First-principles data

crystal; symmetry; functional; result
Nd₂Zn₆Ge₃; P6̄2m, #189; DFT-r2SCAN; "stiffness matrix element C11 168 GPa; stiffness matrix element C12 49.3 GPa; stiffness matrix element C13 46.1 GPa; stiffness matrix element C33 156 GPa; stiffness matrix element C44 57.0 GPa"
yttrium(III) formate; R3m, #160; DFT-r2SCAN; "ratio of bulk to shear moduli (K/G) 2.41; longitudinal wave velocity 6.84 km/s; transverse sound velocity 3.54 km/s; v_m 3.96 km/s; θ_D 557 K; minimum lattice thermal conductivity κ_min 1.7 W m⁻¹ K⁻¹"
CaCoNp2N4; Cmcm; DFT-r2SCAN; V/N 14.1 Å³/atom
CaAgIrF₆; P3̄1c, #163; DFT-r2SCAN; computed direct band gap with SOC 2.05 eV